Simulation summary

- cubic ordered Mg₀.₇₅Cd₀.₂₅Te (P4̄3m, no. 215), C at the Te position (C_{Te}), an ordered alloy: HSE06 (remark: this charge state isn't settled) nearest-neighbour C–Mg distance, charge state -1 2.17 angstrom, off-center displacement of C (charge state -1) 0.05 angstrom, nearest-neighbour C–Mg distance, charge state -2 2.08 angstrom, off-center displacement of C (charge state -2) 0.14 angstrom